Simulation summary

The etch step (*NH)2(*O)SiF + HCl(g) → (*NH)2SiClF + *OH (HCl breaking the Si-O back bond; NH in place of two of the site's O neighbours) on α-cristobalite SiO₂ cut along the (101) plane and hydroxylated to 4.9 Q³ Si–OH groups per nm² (1.63 nm² cell) was studied in r²SCAN+rVV10, where its vibrational zero-point correction to ΔE‡ with respect to the pre-reaction adsorption complex equals 0.05 eV, its ZPE correction to the transition-state energy relative to the separated reactants equals 0.10 eV, its zero-point contribution to the adsorption energy of the reactant equals 0.05 eV and its zero-point vibrational energy (ZPVE) contribution to the reaction energy from isolated reactants to product equals 0.12 eV.

Within r²SCAN+rVV10, the etch step (*Si)GeH2F → *SiF + GeH2(g) (GeH2 leaving) on H-terminated Si(111) (one H per surface Si atom) (1.15 nm² cell) (remark: the saddle covers only part of the step) is found to have a zero-point correction to the activation barrier of -0.06 eV.